First-principles data

Task: estimate the PBEsol result for HfOS (P213) (+1.5% uniaxial strain along [001]).
Answer: minimum optical phonon frequency ω$_{min}$ at the Γ point (imaginary modes negative) 102.1 cm⁻¹, mean electronic dielectric constant ε$_∞$ 7.320 and orientationally averaged refractive index in the long-wavelength limit 2.705

Q: What does r2SCAN+SOC give for In$_8$CuAuNi$_2$ (P422) (+1.5% shear strain between [001] and [110])?
A: The density of states within about 0.4 eV of the Fermi energy is 0.404 states/eV per atom.